Computed values

Within rev-vdW-DF2, the COOH adsorbate on the Si/Ti-terminated Ti5Si3(0001) facet (remark: the program warned about an electronic state) is found to have a shortest bond from adsorbate O to surface Ti of 2.05 Å, a shortest bond from adsorbate C to surface Si of 1.96 Å, a shortest bond from adsorbate C to surface Ti of 2.25 Å, a O-C bond length within the adsorbate of 1.38 Å and a O-H bond length within the adsorbate of 0.98 Å.